With optB86b-vdW, we obtain for the (110) surface of galena (PbS) [Fm-3m] (18.8 Å film) (remark: doubtful: so small a gap may close between the k-points) a theoretical band gap of 0.1 eV. Measurements on bulk PbS (Fm-3m) find a band gap of 0.42 eV (300 K).